Calculated properties

r2SCAN+rVV10+SOC run on HfPdSi [P-62m] (remark: doubtful: it includes the strain energy of another functional's geometry) finished: E_f = -0.95 eV atom⁻¹
DFT-LDA run on NbMoS3Se [Pm], sheet, 1 layer (remark: doubtful: it includes the strain energy of another functional's geometry) finished: E_f = -0.98 eV atom⁻¹
r2SCAN-L run on Al2 S2 Se1 [I41md, #109] finished: E_f = -1.14 eV atom⁻¹
r2SCAN+rVV10 run on As2 Ga4 In1 Sb3 [I-4m2, #119] finished: E_f = -0.24 eV atom⁻¹